DFT results

We ran GGA-PBEsol on Hf3ZrO (space group Pm-3m, cubic) and found that its average DOS within approximately ±0.4 eV of the Fermi level is 0.751 states/eV per atom, its shear modulus (VRH average) is 79.13 GPa, its Hill-averaged Young's modulus is 201.1 GPa, its elastic stiffness constant C11 is 226.6 GPa, its elastic stiffness constant C12 is 105.9 GPa and its elastic stiffness constant C44 is 94.88 GPa.

When magnesium-site calcium (site 3 of 3) in Mg5Y3 (space group Cmmm, orthorhombic) (site fraction 1/20) is calculated with HSE06, the average DOS within approximately ±0.4 eV of the Fermi level is 0.652 states/eV per atom.

We ran r2SCAN+SOC on MgY3C (space group Pm-3m) and found that its average DOS within approximately ±0.4 eV of the Fermi level is 0.912 states/eV per atom.

When neutral carbon in an interstitial position in LaAuAs (space group P3m1, trigonal) (calculated in a cell of 27 atoms) is calculated with LDA, the average DOS within approximately ±0.4 eV of the Fermi level is 0.458 states/eV per atom.

When a neutral Sc-on-Ga antisite in ScPt2Zn2Ga2 (space group R-3m) (28-atom cell) is calculated with r²SCAN, the average DOS within approximately ±0.4 eV of the Fermi level is 0.412 states/eV per atom.

When a neutral Au vacancy in Pd7Au2 (space group P-31m) (27-atom cell) is calculated with GGA-PBEsol, the average DOS within approximately ±0.4 eV of the Fermi level is 1.485 states/eV per atom.

We ran HSE06 on a neutral indium monovacancy in Sc5In2Al (space group I4/mmm, tetragonal) (calculated in a cell of 32 atoms) and found that its average DOS within approximately ±0.4 eV of the Fermi level is 0.815 states/eV per atom.

We ran r2SCAN+SOC on magnesium-site tin in Mg2PdNi (space group P4/mmm, tetragonal) (site fraction 1/16) and found that its average DOS within approximately ±0.4 eV of the Fermi level is 0.381 states/eV per atom.

We ran r2SCAN+D4+SOC on a neutral aluminum monovacancy (site 5 of 5) in Ag3Al5 (space group P1, triclinic) (calculated in a cell of 32 atoms) and found that its average DOS within approximately ±0.4 eV of the Fermi level is 0.314 states/eV per atom.

We ran LDA on boron-site tellurium in AlB2-type vanadium diboride (space group P6/mmm, hexagonal) (2.08% Te doping) and found that its average DOS within approximately ±0.4 eV of the Fermi level is 0.466 states/eV per atom.

When Sb substituting for As in Ca2ZnNAs (space group P4/mmm) (1 in 6) is calculated with HSE06, the average DOS within approximately ±0.4 eV of the Fermi level is 0.060 states/eV per atom.

When gallium-site indium (12-fold site) in IrGa2 (space group P-62m, hexagonal) (site fraction 1/18) is calculated with vdW-DF-cx, the average DOS within approximately ±0.4 eV of the Fermi level is 0.324 states/eV per atom.

When selenium-site sulfur in NpOSe (space group P4/nmm, tetragonal) (site fraction 1/8) is calculated with HSE06 (remark: doubtful), the average DOS within approximately ±0.4 eV of the Fermi level is 0.233 states/eV per atom and the spin polarisation near the Fermi level is 85.28 %.

We ran r²SCAN on Ca2LaYGa4Si2Ge2 (space group C2/m, monoclinic) and found that its average DOS within approximately ±0.4 eV of the Fermi level is 0.336 states/eV per atom and its mixing energy relative to Ca2LaYGa4Si4 and Ca2LaYGa4Ge4 in the C2/m structure is 3.523 meV per atom.

When Ag2Nb3Se6Te (space group Amm2, orthorhombic) is calculated with GGA-PBEsol, the average DOS within approximately ±0.4 eV of the Fermi level is 0.391 states/eV per atom.

When RuNiCuAl3 (space group P3m1) is calculated with r²SCAN, the average DOS within approximately ±0.4 eV of the Fermi level is 0.432 states/eV per atom.

We ran LDA on a neutral Al-on-Sb antisite (next to 1 Al and 3 In) in InAl5P4Sb2 (space group P3m1) (48-atom cell) and found that its average DOS within approximately ±0.4 eV of the Fermi level is 0.081 states/eV per atom.

When Sr10Si10O (space group C2/m, monoclinic) is calculated with r²SCAN, the average DOS within approximately ±0.4 eV of the Fermi level is 0.283 states/eV per atom.

When silicon-site lithium in CsCl-type cobalt monosilicide (space group Pm-3m, cubic) (site fraction 1/16) is calculated with r2SCAN+rVV10, the average DOS within approximately ±0.4 eV of the Fermi level is 0.191 states/eV per atom, the spin polarisation near the Fermi level is 17.05 %, the total spin magnetic moment of the cell is 13.38 Bohr magnetons and the largest local spin magnetic moment μ_spin is 0.925 Bohr magnetons.

When yttrium-site lanthanum (site 2 of 4) in Y4CuSn8 (space group Pmm2, orthorhombic) (site fraction 1/8) is calculated with r2SCAN+rVV10+SOC, the average DOS within approximately ±0.4 eV of the Fermi level is 0.357 states/eV per atom.

When neutral antisite zirconium on the osmium sublattice in ZrOsAs (space group P31m, trigonal) (calculated in a cell of 27 atoms) is calculated with r²SCAN, the average DOS within approximately ±0.4 eV of the Fermi level is 0.451 states/eV per atom.

We ran r²SCAN on Zn substituting for Sn (4-fold site) in La2Cu4AlSn3 (space group C222) (1 in 9) and found that its average DOS within approximately ±0.4 eV of the Fermi level is 0.393 states/eV per atom.

When a neutral tungsten monovacancy (site 2 of 3) in Nb11W5 (space group Pm-3m, cubic) (calculated in a cell of 32 atoms) is calculated with r²SCAN, the average DOS within approximately ±0.4 eV of the Fermi level is 1.019 states/eV per atom.

When a neutral zirconium monovacancy (next to 3 C and 3 N) in Zr3NbC2N2 (space group R-3m, rhombohedral) (calculated in a cell of 32 atoms) is calculated with HSE06, the average DOS within approximately ±0.4 eV of the Fermi level is 0.228 states/eV per atom.

When Cl substituting for S in Sc6Te3SeS2 (space group C2/m) (25% Cl) is calculated with GGA-PBEsol, the average DOS within approximately ±0.4 eV of the Fermi level is 0.466 states/eV per atom.

When Cr3Si-type Mo3Pt is calculated with GAM, the average DOS within approximately ±0.4 eV of the Fermi level is 1.021 states/eV per atom, the shear modulus (VRH average) is 117.7 GPa, the Hill-averaged Young's modulus is 305.9 GPa, the elastic stiffness constant C11 is 517.6 GPa, the elastic stiffness constant C12 is 122.0 GPa and the elastic stiffness constant C44 is 82.04 GPa.

We ran rVV10 on Mg substituting for Pt in PtTe (space group R-3m) (12.5% Mg) and found that its average DOS within approximately ±0.4 eV of the Fermi level is 0.552 states/eV per atom.

We ran GGA-PBEsol on silicon-site lead in YCuSi (space group P4/nmm, tetragonal) (site fraction 1/8) and found that its average DOS within approximately ±0.4 eV of the Fermi level is 0.400 states/eV per atom.

When Ta2ZnBrCl5 (space group Cm, monoclinic) is calculated with vdW-DF2 (remark: doubtful: the average over energy may be far from the value at the Fermi level itself, and can even change the other way), the average DOS within approximately ±0.4 eV of the Fermi level is 0.313 states/eV per atom.

When RhPdBi4 (space group P4/mmm, tetragonal) is calculated with LDA, the average DOS within approximately ±0.4 eV of the Fermi level is 0.529 states/eV per atom.

When HfZrV4 (space group F-43m, cubic) is calculated with MS-B86bl, the average DOS within approximately ±0.4 eV of the Fermi level is 1.975 states/eV per atom.

When Pd2Ni12Ge7 (space group P-6, hexagonal) is calculated with GGA-PBEsol, the average DOS within approximately ±0.4 eV of the Fermi level is 0.487 states/eV per atom.